Ca5V3O12F (space group P-1), at 300 kelvin by r²SCAN -> cubic force at classical thermal amplitudes (% of harmonic) 15, percent 4-phonon contribution to τ⁻¹ of heat-carrying phonons 20, percentage of κ_lat carried by phonon coherences 64
Sr6CdZr(BO3)6 (space group R-3), at 300 kelvin by r²SCAN -> cubic force at classical thermal amplitudes (% of harmonic) 14, percent 4-phonon contribution to τ⁻¹ of heat-carrying phonons 11, percentage of κ_lat carried by phonon coherences 32